Calculated properties

Calculations on MnCoB4 (manganese cobalt boride) (P21/m) with DFT (r2SCAN) yield a magnetic moment of 0.0 μB per atom. Calculations on YbCd7Al4As4S8 (R3m) with r2SCAN+rVV10 yield a magnetic moment of 0.0 μB per atom. With hybrid DFT (HSE06), we obtain for Ruddlesden-Popper Sr3Fe2O6 (I4/mmm) a magnetic moment of 0.0 μB per atom. Calculations on MgGa2TiO6 (magnesium gallium titanium oxide) (P2/c) with r2SCAN+rVV10 yield a magnetic moment of 0.0 μB per atom. Calculations on NaV3O6 (P63/m) with DFT (r2SCAN) yield a magnetic moment of 0.4 μB per atom. Calculations on Na4MnO4 (P-1) with r2SCAN+U (remark: the magnetic order is undecided) yield a magnetic moment of 0.3 μB per atom. Calculations on MgV8O20 (magnesium vanadium oxide) (Pm) with r2SCAN+rVV10 (remark: the magnetic order is undecided) yield a magnetic moment of 0.1 μB per atom. With DFT (r2SCAN), we obtain for Ca3LaGaSb4 (P-1) a magnetic moment of 0.0 μB per atom. Calculations on Ti2WO7 (titanium tungsten oxide) (P-1) with r2SCAN+rVV10 yield a magnetic moment of 0.0 μB per atom. With DFT (r2SCAN), we obtain for H4 O1 Sc2 (R3m) a magnetic moment of 0.0 μB per atom. With r2SCANh, we obtain for half-Heusler LiMgP a magnetic moment of 0.0 μB per atom. With DFT (r2SCAN), we obtain for Ag2Zn2O5 (C2) a magnetic moment of 0.0 μB per atom. With DFT (r2SCAN), we obtain for Mn12RuSn3 intermetallic (Im-3m) a magnetic moment of 0.0 μB per atom. Calculations on Zr2SiSe6 (P-3m1) with r2SCAN+rVV10 yield a magnetic moment of 0.0 μB per atom. Calculations on Cr3Ni3Pd (P63/mmc) with DFT (r2SCAN) yield a magnetic moment of 0.7 μB per atom. With r2SCAN+U, we obtain for TiIrF5 (titanium iridium fluoride) (P-3m1) a magnetic moment of 0.0 μB per atom.